Simulation summary

r²SCAN on r²SCAN+rVV10 geometries predicts that a Mo atom (in ClH3MoO3; bonded to 3 O and Cl, and to 2 O of the surface) of the adsorbed product of the step O-MoCl2(OH)2* + H2O → O-MoCl(OH)3* + HCl (earlier: MoCl5 binds at O-H and loses Cl as HCl, then H2O replaces the grafted group's Cl with OH, releasing HCl (twice)) on α-cristobalite SiO2(101) with 4.9 single silanols per nm² (coverage 0.61 per nm²) (remark: the product may have lower forms) has a Bader charge of Mo (ground state) of 2.55 e, a Bader charge of Mo (with the core hole, counting its charge) of 2.31 e, a local spin moment of Mo (ground state) of 0.85 μB, a local spin moment of Mo (with the core hole) of 0.74 μB and an adsorbate's gain of Bader electrons with the core hole (which overstates the charge transfer) of 0.37.
HSE06-D3(BJ) on r²SCAN+rVV10 geometries gives a bilayer of α-In2Se3 (fourfold side up) on α-In2Se3 (fourfold side down) sliding from AbBcA BaCcB to AbBcA CbAaC stacking (at -1% biaxial strain, sites lettered from the bottom, anions in capitals) (remark: not checked against measurements; a layer's own planes slip at some shifts, so it may keep its form only by symmetry) a change in the electrostatic potential step (vacuum above minus below) of -26.9 mV and a switchable 2D polarization (half the magnitude of the change in the vertical dipole per area) of 0.119 pC/m.
r²SCAN+rVV10 predicts that one NO molecule in non-crystalline SiC hydrogenated to 42 at.% H (cell formula Si$_{40}$C$_{44}$H$_{60}$) (remark: not checked against measurements; the glass is a bond-switching model; the search can miss sites where the gas takes an electron or reacts; for the intact gas, which may also react with the glass; in some cells the gas is partly an ion, which semilocal DFT favours, or the barrier is only a lower bound for its path, or a lower path may be missing, or what the saddle joins is unconfirmed, or the top is approximate, as no saddle converged) has a barrier to permeation (highest point of the easiest path through the glass, relative to the free gas, median over 5 cells) of 1.26 eV, a barrier to permeation with zero-point energy (highest point of the easiest path through the glass, relative to the free gas, median over 5 cells) of 1.31 eV, a barrier to diffusion (highest point of the easiest path through the glass, relative to the lowest site, median over 5 cells) of 1.53 eV and a barrier to diffusion with zero-point energy (highest point of the easiest path through the glass, relative to the lowest site, median over 5 cells) of 1.55 eV.
r²SCAN ΔSCF on r²SCAN+rVV10 geometries gives a C atom (bonded to 3 H and C) of intact adsorbed MeCHO on HfO$_{2}$($\bar{1}$11) (monoclinic, hydroxylated, 2.3 terminal OH nm⁻² + 2.3 bridging OH nm⁻²) (coverage = 0.76/nm2) (remark: not checked against measurements; a bond of the surface opens) a core-level C 1s binding-energy shift (relative to C bonded to 3 H and C in gaseous MeCHO) of -1.88 eV, an initial-state part of the C 1s shift (relative to C bonded to 3 H and C in gaseous MeCHO) of -0.38 eV and a final-state (screening) part of the C 1s shift (relative to C bonded to 3 H and C in gaseous MeCHO) of -1.50 eV.
DFT (PBEsol) predicts that Zn at the Cu(111)/3C-SiC(111) coincidence interface with Si-terminated SiC (Γ = 1/0.72 atoms/nm², 13:9 interface supercell, twisted by 13.9°, SiC lattice strained -1.4% and -1.4%) (remark: not checked against measurements; an idealized interface, with no sites tried inside the SiC) has a segregation energy from a substitutional site in bulk Cu (negative if bound) (most stable site) of 0.00 eV.
DFT (LDA) predicts that SrHfO$_{3}$ crystallized in a perovskite lattice ((001) film, -2% epitaxial strain, P21/m structure, pseudocubic cell with a ≤ b) (remark: the same calculation in PBEsol on the r2SCAN+rVV10 structure missed its lab check) has an optical permittivity along a of 4.47, an optical permittivity along b of 4.45 and an optical permittivity along c of 4.51.
r²SCAN on r²SCAN+rVV10 geometries gives a surface Si atom (bonded to H and 2 Si, and to C of the adsorbate; 0.1 Å above the adsorbate-free surface's top heavy atom) beside reacted CO2 (inserted into a surface Si-Si bond) on H–Si(100)(2×1) with one Si–H bond per dimer atom (coverage = 0.85/nm2) (remark: other products may be lower) a Bader charge of Si (ground state) of 1.24 e and a Bader charge of Si (with the core hole, counting its charge) of 0.01 e.
r²SCAN+rVV10 predicts that the reaction Mo(NMe2)4 → Mo(NMe2)3* + NMe2* (Mo(NMe2)4 = tetrakis(dimethylamido)molybdenum) on bare (0001) face of ruthenium (in-plane cell area 1.01 nm²) (remark: a structure isn't fully relaxed; crowded by its periodic images) has a Bader charge of the reacting Ru atom at the transition state of 0.20 e, a Bader charge of the reacting Mo atom at the transition state of 1.52 e and a Bader charge of the reacting N atom at the transition state of -1.05 e.
r²SCAN+rVV10 predicts that SiH$_{3}$(NiPr$_{2}$) on 4H-SiC(0001) terminated by one H atom per surface Si atom (associative (non-dissociative) adsorption at 1.02 nm⁻²) has a deformation energy of the surface of 0.00 eV, a deformation energy of the adsorbate of 0.00 eV, an interaction energy of the deformed adsorbate and surface of -0.41 eV and a nonlocal dispersion term of the adsorption energy of -0.36 eV.
LAK predicts that Zr4Al3 (P6/mmm) (r2SCAN structure) has a product ρλ of resistivity and mean free path (constant mean free path, along a) of 24.2 ×10⁻¹⁶ Ω m², a product ρλ of resistivity and mean free path (constant mean free path, along c) of 12.6 ×10⁻¹⁶ Ω m² and a product ρλ of resistivity and mean free path (constant mean free path, from the conductivity's mean over directions) of 18.5 ×10⁻¹⁶ Ω m².
hybrid DFT (HSE06) gives a Si atom (bonded to 3 Si at 2.32 to 2.35 Å and 1 Sb at 2.60 Å; bonded to the added Sb; 1.9 Å into the Si from the interface) at a Si dangling bond (backed by three Si) with Sb in place of the Si (charge 0; 0.3 Å into the Si from the interface) in a stack of HfO$_{2}$/Si(001) stack (remark: one small model of the interface) an intrinsic-atomic-orbital (IAO) charge of Si (ground state) of -0.07 e.
HSE06 + Boltzmann transport with a constant mean free path gives trigonal Cu$_{2}$Al$_{3}$ (P$\bar{3}$m1, trigonal) (r2SCAN lattice parameters and atomic positions) (remark: not checked against measurements) a transverse orbital magnetoresistance Δρ/ρ (averaged over three axes, with field times mean free path at 100 T nm) of 0.99 %, a transverse orbital magnetoresistance Δρ/ρ (averaged over three axes, with field times mean free path at 1000 T nm) of 28 %, a longitudinal orbital magnetoresistance Δρ/ρ (averaged over three axes, with field times mean free path at 100 T nm) of 0.52 % and a longitudinal orbital magnetoresistance Δρ/ρ (averaged over three axes, with field times mean free path at 1000 T nm) of 16 %.
PBE0-D3(BJ)//ωB97X-D3(BJ) gives the gas-phase ion-pair formation e⁻ + Rh(CNMe) → Rh⁺ + CNMe⁻ (as loosely held pieces) + e⁻ (CNMe: methyl isocyanide) (remark: not checked against measurements; an atom's spin-orbit lowering may be too small) a thermochemical threshold energy at 0 K of 9.98 eV.
rev-vdW-DF2 gives the reaction Al(N(CH3)2)(Me-amd)* → Al(Me-amd)* + N(CH3)2* on Al-terminated RuAl(100) (Me-amd: N,N'-dimethylacetamidinate) (remark: this method puts whole depositions too far uphill) a reaction energy (each species adsorbed separately) of 0.38 eV.
B2GP-PLYP-D3(BJ)//ωB97X-D3(BJ) predicts that AlCl(NC4H8)⁺ formation from gas-phase AlCl2(NC4H8) (e⁻ + AlCl2(NC4H8) → AlCl(NC4H8)⁺ + Cl + 2e⁻) (ligand: pyrrolidino) (remark: not checked against measurements) has a thermochemical threshold energy at 0 K of 11.95 eV.
optB88-vdW//rev-vdW-DF2 predicts that cyclo[C(C)CHCHCHCH] adsorbed on Ir(111) (remark: the same calculation in rev-vdW-DF2 missed its lab check) has a formation energy (against CH4(g) and H2(g)) of 5.96 eV.
r²SCAN-D4//ωB97X-D3(BJ) predicts that the formation of IrH2Cl3 from IrCl3 and H2 by gas-phase oxidative addition (remark: the same calculation in ωB97M-V missed its lab check on activation energies; DFT didn't confirm the whole path; strong spin-orbit coupling is left out) has a transition-state enthalpy at 298 K (relative to the separated reactants, singlet path, step 2 of 2) of -33.9 kJ/mol.
RPBE on rescaled rev-vdW-DF2 geometries predicts that interstitial oxygen just below the Al/Co-terminated (110) surface of CoAl (O coverage 10.3 atoms/nm² (7 per cell), most weakly bound atom at its most stable site 2.15–4.3 Å below the surface, the rest staying adsorbed) (remark: the same calculation in rev-vdW-DF2 missed its lab check on pure metals; magnetic, but relaxed without spin; reference state: magnetic, but relaxed without spin) has an energy relative to O on the surface of 2.60 eV.
HSE06 on r²SCAN geometries predicts that an O vacancy (charge +1; the missing O was bonded to 1 In and 2 Zn; nearest metals In at 2.0 Å, Zn at 2.1 Å, Zn at 2.2 Å, In at 3.3 Å and Ga at 3.5 Å) in amorphous InGaZnO_x (In/Ga/Zn molar ratio 3/1/2) (remark: not checked against measurements; a learned potential made the glass; this form is never the stable one in HSE06) has a standard deviation of the whole ESR pattern from In, Ga and H hyperfine splittings of 300.3 mT, a standard deviation of the whole ESR pattern from In, Ga and H hyperfine splittings (without the nucleus that adds most) of 7.6 mT and a participation ratio of the spin (as a share of a cell of about 170 atoms) of 0.043.
DFT (r2SCAN) gives a Zn atom (bonded to 4 O; 3.09 Å from the defect) at interstitial H (charge -1; as a hydroxyl; nearest metals In at 2.5 Å, Zn at 2.7 Å, In at 2.7 Å, In at 2.8 Å and Zn at 3.1 Å) in amorphous In-Ga-Zn oxide (In:Ga:Zn = 3:1:1) (remark: such values missed their lab check; a learned potential made the glass; it may ionize in a larger cell; metals trap two of the electrons, and in HSE06 such forms are almost never as stable as charge +1) a quadrupole coupling C_Q of ⁶⁷Zn of 23.6 MHz and a field-gradient asymmetry η of 0.21.
PBE0-D3(BJ)//ωB97X-D3(BJ) gives gaseous SnCl3(OSiH3) (name: trichloro(siloxo)tin) (remark: not checked against measurements; the ion is at best metastable) an adiabatic ionization energy of 10.34 eV.
DFT (r2SCAN) gives an extra Cu atom in organosilicate glass (SiCOH), CH$_{2}$ bridge fraction 25% (midgap Fermi level) (remark: not checked against measurements; the glass is a bond-switching model) a most stable charge state of 1 e.
LAK on r²SCAN geometries gives an In atom (neighbours O at 2.05, 2.07, 2.12 and 2.26 Å; nearest metal Ga at 3.07 Å; 2.07 Å from the defect) at an O vacancy (charge +1; the missing O was bonded to 4 In; nearest metals In at 1.8 Å, In at 2.1 Å, In at 2.2 Å, In at 2.6 Å and In at 3.6 Å) in amorphous InGaZnO_x (In/Ga/Zn molar ratio 4/1/1) (remark: not checked against measurements; a learned potential made the glass; the isotropic part lacks core polarization; this form is never the stable one in HSE06) an isotropic ¹¹⁵In hyperfine coupling of 596 MHz, a principal ¹¹⁵In hyperfine value (smallest in size) of 554 MHz, a principal ¹¹⁵In hyperfine value (middle in size) of 556 MHz and a principal ¹¹⁵In hyperfine value (largest in size) of 677 MHz.
CCSD(T)//ωB97X-D3(BJ) gives the gas-phase dissociation InH2(NMe3) → InH2 + NMe3 (remark: not checked against measurements) a bond dissociation energy at 0 K of 0.84 eV.